Calculated properties

| Formula | Symmetry | System | Functional | Remark | Result |
|---|---|---|---|---|---|
| gaseous V(O)H3 | - | name: trihydridooxovanadium | ωB97M-V without VV10//ωB97X-D3(BJ) | not checked against measurements | mean static electronic polarizability 6.48 Å³ |
| removal of one neutral hydrogen atom from gaseous HfH3Cl⁻ to leave HfH2Cl⁻ | - | - | ωB97M-V//ωB97X-D3(BJ) | not checked against measurements; spin-contaminated | dissociation energy at 0 K 3.27 eV |
| otherwise H-passivated Si(001)-2×1 surface | - | reaction GeCl4(g) → GeCl3* + Cl* (dissociative adsorption) at the two atoms of one dimer (bare Ge and bare Ge), periodic surface cell, 2.36 nm² | r2SCAN+rVV10 | - | zero-point correction to the activation barrier (from the adsorbed state) -0.01 eV; zero-point correction to the transition-state energy (relative to the separated reactants) 0.00 eV; zero-point correction to the adsorption energy before reaction 0.01 eV; zero-point correction to the reaction energy (from the separated reactants to the product) 0.02 eV |
| interstitial hydrogen in a monoclinic ZrO2(010) stack between TiN(001) electrodes, enriched by 5.5 O per nm² | - | depth in electrode 3.3 Å (from interface 1), sheet density 9.2×10¹³ cm⁻² | LAK | one site in one model; only metastable here; only its sign was checked against measurements | shift of the electron barrier (positive if the effective work function rises) 0.01 eV |
| a 2-atom Ta cluster on bare wurtzite ZnO(10-10) | - | lowest form found, including any reaction with the surface | rev-vdW-DF2 | the same calculation in r2SCAN+rVV10 missed its lab check; it reacts with the surface, and a lower structure may well be missing | binding energy per atom against isolated adatoms (positive if bound) 1.00 eV; energy per atom relative to the bulk metal -0.89 eV; binding energy per atom against free atoms (positive if bound) 9.15 eV |
| hydroxylated monoclinic HfO2(-111), with 2.3 terminal OH and 2.3 bridging OH per nm², after replacing 1.5 OH per nm² by Br | - | reaction OH(surface) + 1/2 Br2(g) → Br(surface) + 1/2 O2(g) + 1/2 H2(g), 1.31 nm² cell | HSE06//r2SCAN+rVV10 | not checked against measurements | mean reaction energy (from zero up to this coverage) 1.50 eV |
| the gas-phase dissociative electron attachment e⁻ + C2F3Br → CFBrCF⁻ + F | - | parent molecule: bromotrifluoroethylene | B2GP-PLYP-D3(BJ)//ωB97X-D3(BJ) | not checked against measurements | thermochemical threshold energy at 0 K 2.78 eV |
| Ta–ligand bond breaking in Ta(N(CH3)2)5* to form Ta(N(CH3)2)4* and N(CH3)2* on the Al-terminated Al3Ta(110) slab | - | - | rev-vdW-DF2 | - | Ta-N distance in the transition state (breaking bond) 3.03 Å; magnitude of the transition state's imaginary frequency (rigid slab) 63 cm-1; net Bader charge on the adsorbate in the transition state -1.43 e; zero-point correction to the forward barrier 0.12 eV |
| gas-phase dissociative electron capture by Hf(SH)2 to give SH and the rearranged Hf(SH)⁻ anion | - | - | CCSD(T)//ωB97X-D3(BJ) | not checked against measurements | thermochemical threshold energy at 0 K 1.17 eV |
| oxygen vacancy in 1:1:4 amorphous In-Ga-Zn oxide (In:Ga:Zn cation ratio) | - | 156-atom model no. 3 | r2SCAN meta-GGA | a learned potential made the glass; not checked against measurements; the RPA puts such levels lower in energy | transition level below conduction band (+2/0, between each charge's most stable site) -0.20 eV |
| gas-phase reaction AlHEt2 → AlEt2 + H | - | - | ωB97M-V//PBE0-D3(BJ) | not checked against measurements | bond dissociation enthalpy at 298 K 361.1 kJ/mol; Gibbs energy of reaction at 298 K and 1 bar 329 kJ/mol; Gibbs energy of reaction at 500 K and 1 bar 307 kJ/mol; Gibbs energy of reaction at 700 K and 1 bar 284 kJ/mol |
| cubic Cu2O (copper(I) oxide) | Pn-3m | Zn-for-Cu substitution | HSE06 hybrid DFT | - | distance from the Zn atom to its nearest neighbour, O (charge +1) 1.85 Å; displacement of the Zn atom from the lattice site (charge +1) 0.20 Å; distance from the Zn atom to its nearest neighbour, O (charge 0) 1.95 Å; displacement of the Zn atom from the lattice site (charge 0) 0.62 Å; distance from the Zn atom to its nearest neighbour, O (charge -1) 2.02 Å; displacement of the Zn atom from the lattice site (charge -1) 0.62 Å |
| adsorbed iridium cluster of 4 atoms on clean TiN(100) | - | no chemical reaction with the support | RPBE | the same calculation in r2SCAN+rVV10 missed its lab check | energy of the heaped or upright form less the flat-lying form -1.13 eV |
| wurtzite-structure AlN containing 12.5 at.% zinc and 12.5 at.% silicon relative to total cations | - | stress-free, one Al36Zn6Si6N48 SQS, most favourable unconstrained ferroelectric reversal path identified in a cell of 48 f.u. | r2SCAN+rVV10 | - | volume per cation site (at the transition state) 21.20 Å³; c/a ratio (at the transition state) 1.629; computed band gap (at the transition state) 2.95 eV |
| sandwich of non-crystalline HfO2 between TaN(001) slabs (oxygen content raised by 4.8 atoms per nm²) | - | N atom (bonded to 5 Ta at 2.18 to 2.25 Å and 1 Hf at 2.49 Å; in the electrode's outer plane) in a stack | PBEsol ΔSCF on r2SCAN geometries | atoms' shifts narrowly missed their lab check; one small model of the interface; the stack has a lower, rebuilt form | core-level N 1s binding energy (from the Fermi level, calibrated to one measured line) 397.94 eV; core-level N 1s binding-energy shift (relative to the mean line inside the electrode) -0.36 eV; initial-state part of the N 1s shift (relative to the mean line inside the electrode) -0.33 eV; final-state (screening) part of the N 1s shift (relative to the mean line inside the electrode) -0.03 eV |
| amorphous MoO3 with 4.1 OH per nm² (a model of molybdenum's native oxide) | - | reaction [C6H6N]* + MoO2Cl2 → Cl* + [C6H6N]MoO2Cl at a full inhibitor layer of aniline (bound by aniline + OH* → C6H6N* + H2O; 2.7 per nm²), 1.46 nm² cell | r2SCAN+rVV10 | not checked against measurements; one patch of a glass that a learned potential made | reaction energy (from the separated reactants to the adsorbed products) -0.53 eV; reaction energy (from the separated reactants to the separated products) 0.43 eV |